Task: estimate the r2SCAN+rVV10 with HSE06 band edges result for Fm-3m Ni(110) on F-43m GaSb(110) (remark: this method failed a lab check: a barrier's change between two metals on one substrate).
Answer: electron barrier 0.46 eV and hole barrier 0.16 eV